Calculated properties

formula & system & method & remark & result \\
\hline
bare TiN(100) surface & reaction [C7H6O]* + Ru(tmm)(CO)3 → [C7H6O]Ru(tmm)(CO)2* + CO (Ru(tmm)(CO)3 = tricarbonyl(trimethylenemethane)ruthenium) at a full inhibitor layer of benzaldehyde (bound by benzaldehyde → benzaldehyde*; 2.2 per nm²), cell footprint 1.78 nm², gas pressure set to 10 Pa & transition-state theory on rev-vdW-DF2//r2SCAN+rVV10 & not checked against measurements; a higher saddle may lie on the way; an unconfirmed saddle; other bonds change too; with estimated vibrations & log10 of the reaction probability per collision (250 °C) -19.2 \\
SiOCH, modeled as methylated amorphous SiO$_{2}$ with 2.8 Si-CH$_{3}$ and 1.4 OH per nm² & reaction AlH3(NMe3) → AlH3* + NMe3 (AlH3(NMe3) = trihydrido(trimethylamine)aluminium) at a full inhibitor layer of (dimethylamino)trimethylsilane (bound by SiMe3(NMe2) + H* → SiC3H9* + C2H7N; 0.7 per nm²), cell footprint 1.45 nm², gas pressure set to 10 Pa & transition-state theory on optB88-vdW//r2SCAN+rVV10 & not checked against measurements; no saddle was found; one patch of a glass that a learned potential made; the products lie above the transition state; the slab may have a lower form; with estimated vibrations & log10 of the reaction probability per collision (250 °C) -6.7 \\
4H-SiC(0001) slab with every top-layer silicon atom terminated by one OH group & reaction Mo(PhEt)2 → Mo(PhEt)* + PhEt (Mo(PhEt)2 = bis(ethylbenzene)molybdenum), cell footprint 0.98 nm², gas pressure set to 10 Pa & transition-state theory on HSE06-D3(BJ)//r2SCAN+rVV10 & r2SCAN+rVV10 missed its lab check on sticking probabilities; a lower path may exist; crowded by its periodic images; on the hexagonally stacked one of this polytype's two terraces; the path was followed in a higher electronic state; the saddle covers only part of the step; the saddle may be that of another motion & log10 of the reaction probability per collision (250 °C) -19.2 \\
non-crystalline Al$_{2}$O$_{3}$ with 7.2 surface OH groups per square nanometer & reaction O-H* + SiMe2Cl2 → O-SiMe2Cl* + HCl (SiMe2Cl2 = dichlorodimethylsilane), cell footprint 1.11 nm², gas pressure set to 10 Pa & transition-state theory on r2SCAN+rVV10 & this method missed its lab check on sticking probabilities; a lower path may exist; an adduct forms first, over the path's highest saddle; one patch of a glass that a learned potential made; the slab has a lower form & log10 of the reaction probability per collision (250 °C) -3.8 \\
non-crystalline HfO$_{2}$ with 6.7 surface OH groups per square nanometer & reaction O-H* + Hf(NEtMe)4 → O-Hf(NEtMe)3* + HNEtMe (Hf(NEtMe)4 = tetrakis(ethylmethylamido)hafnium), cell footprint 1.19 nm², gas pressure set to 10 Pa & transition-state theory on HSE06-D3(BJ)//r2SCAN+rVV10 & r2SCAN+rVV10 missed its lab check on sticking probabilities; an upper limit; one patch of a glass that a learned potential made & log10 of the reaction probability per collision (250 °C) 0.0 \\
bare W(110) & reaction WOCl4 → WOCl3* + Cl* at a full inhibitor layer of (dimethylamino)trimethylsilane (bound by SiMe3(NMe2) → SiC5H14N* + ½ H2; 2.0 per nm²), 1.48 nm² cell, gas at 10 Pa & transition-state theory on rev-vdW-DF2//r2SCAN+rVV10 & not checked against measurements; from a constrained structure, not a true saddle; may include the layer's own decomposition; with estimated vibrations & log10 of the reaction probability per collision (400 °C) 0.0 \\
clean Cu(111) & reaction RuO4 → RuO3* + O* at a full inhibitor layer of butanethiol (bound by BuSH → C4H9S* + ½ H2; 6.1 per nm²), cell footprint 1.48 nm², gas pressure set to 10 Pa & transition-state theory on r2SCAN+rVV10 & not checked against measurements; from a constrained structure, not a true saddle; the inhibitors move aside, over an unknown barrier; the top may be a constrained point on the way into the layer; the top of the way in, as none of the reaction's own was located; with estimated vibrations & log10 of the reaction probability per collision (250 °C) -6.6 \\
a-MoO$_{3}$ with 4.1 OH/nm² (Mo native oxide model) & reaction Mo(MeCp)(CO)2(NO) → Mo(MeCp)(CO)(NO)* + CO (Mo(MeCp)(CO)2(NO) = dicarbonyl(methylcyclopentadienyl)(nitrosyl)molybdenum), cell footprint 1.46 nm², gas pressure set to 10 Pa & transition-state theory on HSE06-D3(BJ)//r2SCAN+rVV10 & r2SCAN+rVV10 missed its lab check on sticking probabilities; an upper limit; from a constrained structure, not a true saddle; its electronic state is in doubt; one patch of a glass that a learned potential made; with estimated vibrations & log10 of the reaction probability per collision (250 °C) -4.8 \\
clean Mo(110) & reaction MoO2Cl2 → MoO2Cl* + Cl* at a full inhibitor layer of benzenethiol (bound by PhSH → C6H5S* + ½ H2; 2.0 per nm²), less one molecule per cell,, cell footprint 1.54 nm², gas pressure set to 10 Pa & transition-state theory on rev-vdW-DF2//r2SCAN+rVV10 & not checked against measurements; an upper limit; with estimated vibrations & log10 of the reaction probability per collision (400 °C) 0.0 \\
hydroxylated hexagonal La$_{2}$O$_{3}$(0001) slab with a surface OH concentration of 10.0 nm⁻² & reaction O-H* + MoCl5 → O-MoCl4* + HCl at a full inhibitor layer of aniline (bound by aniline + OH* → C6H6N* + H2O; 3.3 per nm²), less one molecule per cell,, cell footprint 1.20 nm², gas pressure set to 10 Pa & transition-state theory on HSE06-D3(BJ)//r2SCAN+rVV10 & not checked against measurements; from a constrained structure, not a true saddle; the slab has a lower form; the surface has many forms, and lower ones may exist; the true top may be higher; with estimated vibrations & log10 of the reaction probability per collision (400 °C) 0.0 \\
wurtzite CoO(0001) with 5.7 bridging OH per nm² (a model of native cobalt oxide) & reaction Mo(C6H6)2 → Mo(C6H6)* + C6H6, cell footprint 1.40 nm², gas pressure set to 10 Pa & transition-state theory on optB88-vdW//r2SCAN+rVV10 & r2SCAN+rVV10 missed its lab check on sticking probabilities; a lower path may exist; a structure isn't fully relaxed; this method nearly closes the oxide's gap & log10 of the reaction probability per collision (250 °C) -3.7 \\
hydroxylated rutile SnO$_{2}$(110) carrying 4.7 terminal OH per nm² and 4.7 bridging OH per nm² & reaction O-H* + HfCp(NMe2)3 → O-Hf(C5H5)(NMe2)2* + HNMe2 (HfCp(NMe2)3 = (cyclopentadienyl)tris(dimethylamido)hafnium), cell footprint 1.29 nm², gas pressure set to 10 Pa & transition-state theory on HSE06-D3(BJ)//r2SCAN+rVV10 & r2SCAN+rVV10 missed its lab check on sticking probabilities; an upper limit; no saddle was found; sensitive to the slab's thickness & log10 of the reaction probability per collision (250 °C) 0.0 \\
Cl-terminated Si(100)-(2×1), one Cl per surface dimer atom & reaction Mo(PhEt)2 → Mo(PhEt)* + PhEt (Mo(PhEt)2 = bis(ethylbenzene)molybdenum), cell footprint 1.18 nm², gas pressure set to 10 Pa & transition-state theory on optB88-vdW//r2SCAN+rVV10 & r2SCAN+rVV10 missed its lab check on sticking probabilities; a lower path may exist; a structure isn't fully relaxed; from a constrained structure, not a true saddle; its electronic state is in doubt; with estimated vibrations & log10 of the reaction probability per collision (250 °C) -15.7 \\
amorphous InGaZnO4 with 6.9 OH per nm² & reaction O-H* + Hf(OtBu)4 → O-Hf(OtBu)3* + tBuOH (Hf(OtBu)4 = tetrakis(tert-butoxo)hafnium), 2.33 nm² cell, gas at 10 Pa & transition-state theory on rev-vdW-DF2//r2SCAN+rVV10 & this method missed its lab check on sticking probabilities; one patch of a glass that a learned potential made; the slab has a lower form & log10 of the reaction probability per collision (250 °C) 0.0 \\
bare NiAl(110) & reaction [C4H9S]* + MoCl5 → Cl* + [C4H9S]MoCl4 at a full inhibitor layer of butanethiol (bound by BuSH → C4H9S* + ½ H2; 6.5 per nm²), less one molecule per cell,, 0.92 nm² cell, gas at 10 Pa & transition-state theory on optB88-vdW//r2SCAN+rVV10 & not checked against measurements; a lower path may exist; each molecule is taken to wait as the bound ion; from a constrained structure, not a true saddle; the reference layer relaxed to a lower form; the top may be a constrained point on the way into the layer; with estimated vibrations & log10 of the reaction probability per collision (400 °C) -8.5 \\